Computed values

1. CaCuGe2Pd in #119: DFT-LDA E_f -0.59 eV per atom
2. AuCaGaIn in #12: HSE06 hybrid DFT E_f -0.59 eV per atom
3. InRuZr2 in #123: optB86b-vdW E_f -0.43 eV per atom
4. Mg2O5Zn3 in #166: r2SCAN meta-GGA E_f -2.15 eV per atom
5. CaGeAs2O8 in C2/m: r2SCAN+D3(BJ) E_f -1.89 eV per atom
6. BaIn2Mg2Sc in #164: r2SCAN-L E_f -0.35 eV per atom
7. CNNb2W2 in #119: WC (remark: doubtful: it includes the strain energy of another functional's geometry) E_f -0.56 eV per atom
8. LaO in #217: r2SCAN+D4 E_f -3.03 eV per atom
9. CdMgSe3Zn in #4: PET-OMat-S (machine-learned potential) E_f -0.86 eV per atom
10. ZrPt3B in Pm-3m: optB88-vdW E_f -0.44 eV per atom
11. Cs4S5Se in #8: DFT (PBEsol) E_f -0.88 eV per atom
12. Co2IrV3 in #12: RPA@r2SCAN E_f -0.23 eV per atom
13. BaMgSe2 in #63: PET-OMat-S (machine-learned potential) E_f -1.62 eV per atom
14. LuO4V in #63: GAM (remark: doubtful: it includes the strain energy of another functional's geometry) E_f -2.56 eV per atom
15. half-Heusler RuTeZr: HSE06 hybrid DFT E_f -0.98 eV per atom
16. Al3B2P5 in #160: vdW-DF2 (remark: doubtful: it includes the strain energy of another functional's geometry) E_f -0.45 eV per atom
17. AuSbSr2 in #225: DFT-LDA (remark: doubtful: it includes the strain energy of another functional's geometry) E_f -0.93 eV per atom
18. CaMgAu2Ga in I-4m2: PBEsol+D3 E_f -0.65 eV per atom
19. SSe2Sn3Te3 in #156: DFT-LDA (remark: doubtful: it includes the strain energy of another functional's geometry) E_f -0.14 eV per atom
20. Ru2VZn in #123: DFT (PBEsol) E_f -0.22 eV per atom
21. CaSrTe2 in #166: DFT-LDA (remark: doubtful: it includes the strain energy of another functional's geometry) E_f -1.70 eV per atom
22. Ga3AlP2Sb2 in R3m: DFT-LDA E_f -0.23 eV per atom
23. AgInSn2 in #123: r2SCAN+SOC E_f 0.13 eV per atom
24. Ga5P2As3 in I-4m2: HSE06 hybrid DFT E_f -0.48 eV per atom